{"formula": "MoSe2", "case": "sheet, +0.5% uniaxial strain along a shortest lattice vector", "xc": "PBE", "EA [eV]": 3.9}
{"formula": "GaInAsSb", "sg": "Pmm2, orthorhombic", "xc": "PBEsol", "volume [Å3/atom]": 28}
{"formula": "Au3Pt4", "sg": "R3m, rhombohedral", "xc": "EAM (force field)", "elastic constant C44 [GPa]": 27.75}
{"formula": "PdPt3Ge2Si2", "sg": "Pm, monoclinic", "case": "[001] axis strained uniaxially by -0.8%", "xc": "LDA", "calculated energy gap [eV]": 0.0}
{"formula": "InYN2", "sg": "R-3m, rhombohedral", "xc": "PBEsol", "static dielectric constant κ": 36}
{"formula": "FeVO3", "sg": "R3c", "xc": "PBEsol", "net spin moment [μ_B/atom]": 0.6, "expt.": "FeVO3 (phase not stated): saturation moment per atom = 0.03 μB (4.2 K, at 11 kG, weak net moment, vibrating coil magnetometer)"}
{"formula": "NbMnB4", "sg": "Pmmm", "case": "+3% uniaxial strain along [010]", "xc": "PBEsol", "calculated energy gap [eV]": 0.0}
{"formula": "Li4Ru3NiO8", "sg": "R-3m", "xc": "r2SCAN", "volume [Å3/atom]": 9}